{"compound": "beta-Ti", "method": "r²SCAN", "remark": "doubtful: the cell is unstable against strain in DFT", "elastic constant C11 [GPa]": 87.09, "elastic constant C12 [GPa]": 125.6, "elastic constant C44 [GPa]": 43.58}
{"compound": "MnPS3", "system": "two-dimensional structure, under an in-plane biaxial strain of +1.5%", "method": "r²SCAN", "largest spin moment on one atom [μB]": 4.346}
{"compound": "Fe2PCl", "system": "two-dimensional structure", "method": "GGA-PBE", "magnetic moment [μB/atom]": 1.2}
{"compound": "Sn2Cu2AuAg3", "space_group": "No. 38", "method": "GGA-PBEsol", "volume [Å³/atom]": 17}